crystal, symmetry, case, functional, remark, result
IrAgCu2, "Pmm2, orthorhombic", -, GGA-PBEsol, without LO-TO splitting, highest-frequency Γ mode without LO–TO splitting 235 cm⁻¹
SrInCuS3, Cmcm, -, PET-OMAD-S (machine-learned potential), -, min. optical phonon freq. at Γ (imag. as negative) 44.62 cm⁻¹
ordered HgTe0.75S0.25, "P-43m, cubic", -, Stillinger-Weber (force field), -, bulk modulus K 47 GPa
Na2Ag2TiS4, C222, -, HSE, -, calculated direct band gap 2.722 eV; hole conductivity effective mass (directional harmonic mean) 0.737 mₑ
ZnMoN2, "P6_3mc, hexagonal", ε_biax = +2% in the (10-10) plane, r²SCAN, -, volume per atom 10.8 A^3/atom
Ta5Pt, Cmmm, -, GGA-PBEsol, -, density of states within about 0.2 eV of the Fermi energy 0.752 states/eV per atom; arithmetic mean of the Voigt and Reuss shear moduli 80.26 GPa; Hill-averaged Young's modulus 215.5 GPa; Poisson's ratio (Voigt–Reuss–Hill average) 0.343; longitudinal sound speed in the polycrystalline material 4.336 km s⁻¹; transverse wave speed cT in a polycrystalline solid 2.121 km s⁻¹
B3N2P, I-4m2, -, GFN1-xTB (tight binding), -, arithmetic mean of the Voigt and Reuss shear moduli 231.2 GPa; Hill-averaged Young's modulus 542.7 GPa; elastic stiffness c11 621.2 GPa; elastic stiffness c12 54.84 GPa; elastic stiffness c13 151.3 GPa
VMnAl2, F-43m, "-3% uniaxial strain along [110], other dimensions held", optB86b-vdW, -, energy relative to the unstrained structure 10.59 meV atom⁻¹; uniaxial stress σ (positive in tension) -9.187 GPa
Li4CuBr5, "R3m, rhombohedral", -, GGA-PBEsol, without LO-TO splitting, highest-frequency Γ mode without LO–TO splitting 372 cm⁻¹
CdAl2Te4, "P-42m, tetragonal", -, GGA-PBEsol, -, electron band mass 0.25 mₑ
LuB2C2, "I4/mcm, tetragonal", -, PET-MAD-S 1.6 (machine-learned potential), -, arithmetic mean of the Voigt and Reuss shear moduli 87.46 GPa; Hill-averaged Young's modulus 222.7 GPa; elastic stiffness c11 422.1 GPa; elastic stiffness c12 198.0 GPa; elastic stiffness c13 44.91 GPa; elastic stiffness c33 209.3 GPa
CdZn5O6, C222, -, RS-DDH+SOC, -, calculated direct band gap 2.308 eV